First-principles data

When the (101) Nb5Ga3 surface in I4/mcm, No. 140 (thickness t = 11.3 Å) is calculated with PBEsol, the surface energy γ is 2.35 J/m². We ran PBEsol on La3NOS2 in C2/m and found that its bulk modulus B_0 is 67 GPa. When a neutral W vacancy in NbW2MoB4 in Amm2 (24-atom cell, from the pure elements) is calculated with PBEsol, the ΔE_f is 2.34 eV. When Si_Ga in LaAuGa2 in R-3m, No. 166 (sublattice concentration 1/16) is calculated with PBEsol, the density of states within about 0.4 eV of the Fermi energy is 0.460 states/eV per atom. When neutral Ta_Pb in Pb2AlTaO6 in R-3, No. 148 (supercell of 40 atoms) is calculated with PBEsol, the avg. 1NN radial relaxation around the defect (+ outward, − inward) is -0.083 Å and the largest displacement of a host atom is 0.552 Å. When the (010) Cs2BaSn2S4 surface in C2/m, No. 12 (thickness t = 4.1 Å) is calculated with r²SCAN, the valence band maximum below the vacuum level is 4.05 eV. We ran HISS on the (110) Ta3MoN4 surface in P2/m, No. 10 (thickness t = 10.0 Å) (remark: doubtful: it includes the strain energy of another functional's geometry) and found that its surface energy γ is 2.53 J/m². When neutral Ir_Ge (5-fold site) in IrGe2 in C2/m, No. 12 (36-atom cell, Ge-rich growth conditions) is calculated with r²SCAN, the ΔE_f is 2.15 eV.